Calculated properties

| compound | space group | theory | result | experimental value |
|---|---|---|---|---|
| Mg2 P2 Zn1 | No. 10 | r2SCAN+rVV10 | mass density 3.22 g cm⁻³; formation energy ΔEcp relative to the most competing phases 19 meV/atom; cohesive energy 3.11 eV per atom | - |
| Bi1 Co1 O3 | No. 57 | r2SCAN+U | mass density 7.93 g cm⁻³ | - |
| CaUAu4Ga4 | P4mm | DFT (PBE) | mass density 10.83 g cm⁻³; formation energy ΔEcp relative to the most competing phases 36 meV/atom; cohesive energy 3.48 eV per atom; N(EF) 0.75 per eV per atom | - |
| La4 N2 Se3 | No. 12 | DFT (PBE) | mass density 5.60 g cm⁻³; formation energy ΔEcp relative to the most competing phases 12 meV/atom; cohesive energy 5.77 eV per atom | - |
| B4 Mn1 U1 | No. 55 | DFT (r2SCAN) | mass density 9.43 g cm⁻³; formation energy ΔEcp relative to the most competing phases 11 meV/atom; cohesive energy 6.13 eV per atom; N(EF) 0.44 per eV per atom | - |
| H1 K1 O4 S1 | No. 11 | r2SCAN+rVV10 | mass density 2.42 g cm⁻³; cohesive energy 4.23 eV per atom | H1 K1 O4 S1 (mercallite, Pbca): density 2.32 g/cm³ |
| tetragonal Sr2FeMoO6 | No. 87 | DFT (r2SCAN) | mass density 5.73 g cm⁻³; formation energy ΔEcp relative to the most competing phases -8 meV/atom; cohesive energy 5.69 eV per atom; N(EF) 0.17 per eV per atom | density 5714 kg/m³ (tetragonal double perovskite) |
| orthorhombic LiGaS2 | - | r2SCAN+rVV10 | mass density 2.95 g cm⁻³; formation energy ΔEcp relative to the most competing phases -97 meV/atom; cohesive energy 3.89 eV per atom | density 2.94 g/cm³ (calculated X-ray density) |
| Ag1 La1 O2 | No. 166 | DFT (r2SCAN) | mass density 5.95 g cm⁻³; formation energy ΔEcp relative to the most competing phases 23 meV/atom; cohesive energy 5.49 eV per atom | - |
| Cu7 S8 | No. 166 | DFT (r2SCAN) | mass density 4.59 g cm⁻³; formation energy ΔEcp relative to the most competing phases 14 meV/atom; cohesive energy 3.64 eV per atom; N(EF) 0.32 per eV per atom | - |
| Rb2PbThF8 | Pm | DFT (r2SCAN) | mass density 6.08 g cm⁻³; formation energy ΔEcp relative to the most competing phases 39 meV/atom; cohesive energy 4.95 eV per atom | - |
| Mn2NiPtSb2 | I-42d | DFT (r2SCAN) | mass density 9.07 g cm⁻³; formation energy ΔEcp relative to the most competing phases 9 meV/atom; cohesive energy 4.13 eV per atom; N(EF) 0.31 per eV per atom | - |
| La2Y2N2S3 | C2/m | DFT (PBE) | mass density 4.57 g cm⁻³; formation energy ΔEcp relative to the most competing phases 39 meV/atom; cohesive energy 6.01 eV per atom | - |
| Ca(OH)2·H2O | No. 6 | r2SCAN+D3 | mass density 2.25 g cm⁻³; formation energy ΔEcp relative to the most competing phases 26 meV/atom | - |
| Cs3Na2ZrAs3 | C2/m | DFT (PBE) | mass density 3.98 g cm⁻³; cohesive energy 2.78 eV per atom | - |
| alpha-Sr2VO4 | I4/mmm | r2SCAN+rVV10 | mass density 5.32 g cm⁻³; formation energy ΔEcp relative to the most competing phases -8 meV/atom; cohesive energy 6.00 eV per atom; N(EF) 0.25 per eV per atom | - |
| As1 K2 Li1 S4 | No. 121 | r2SCAN+rVV10 | mass density 2.57 g cm⁻³; formation energy ΔEcp relative to the most competing phases 12 meV/atom; cohesive energy 3.38 eV per atom | - |
| Ce1 O6 Ti2 | No. 15 | DFT (r2SCAN) | mass density 5.20 g cm⁻³; formation energy ΔEcp relative to the most competing phases 40 meV/atom; cohesive energy 6.79 eV per atom | - |
| Cu1 La1 S1 Se1 | No. 1 | DFT (r2SCAN) | mass density 5.94 g cm⁻³; formation energy ΔEcp relative to the most competing phases 18 meV/atom; cohesive energy 4.95 eV per atom | - |
| G-phase Nb6Fe16Si7 | No. 225 | DFT (r2SCAN) | mass density 7.43 g cm⁻³; formation energy ΔEcp relative to the most competing phases 76 meV/atom; cohesive energy 5.34 eV per atom; N(EF) 0.60 per eV per atom | - |
| antiperovskite La3AlN | Pm-3m | DFT (PBE) | mass density 5.74 g cm⁻³; formation energy ΔEcp relative to the most competing phases -72 meV/atom; cohesive energy 5.03 eV per atom; N(EF) 0.53 per eV per atom | - |
| MnSe2 | Pnnm | DFT (r2SCAN) | mass density 5.28 g cm⁻³; formation energy ΔEcp relative to the most competing phases 74 meV/atom; cohesive energy 3.36 eV per atom | - |
| K1 P1 Zn1 | No. 187 | r2SCAN+rVV10 | mass density 3.14 g cm⁻³; formation energy ΔEcp relative to the most competing phases 8 meV/atom; cohesive energy 2.62 eV per atom | - |
| Li1 Mn1 S2 | No. 141 | DFT (r2SCAN) | mass density 3.22 g cm⁻³; cohesive energy 3.83 eV per atom | - |